First-principles data

| compound | space group | case | theory | remark | surface energy [J m-2] |
|---|---|---|---|---|---|
| InAsS$_4$ (121) | I-4 | - | r2SCAN+rVV10 | - | 0.4 |
| TlCd2O2(BO3) | P2/m | (111) surface | DFT (r2SCAN) | may be polar | 0.7 |
| Sc$_6$Ti$_{21}$C$_{26}$ (311) | Fm-3m | - | DFT (r2SCAN) | - | 2.2 |
| Ca$_3$Lu$_2$Ge$_5$ (110) | Pnma | - | DFT (r2SCAN) | - | 0.9 |
| melilite-type Y$_2$Be$_2$SiO$_7$ (100) | - | - | DFT (r2SCAN) | - | 1.4 |
| Ca$_2$SnO$_2$ (001) | P4/nmm | - | r2SCAN+rVV10 | - | 0.3 |
| W$_3$MoN$_6$ (001) | P2$_1$ | - | DFT (r2SCAN) | - | 1.7 |
| AgAl$_2$ (111) | Fm-3m | - | DFT (r2SCAN) | - | 1.1 |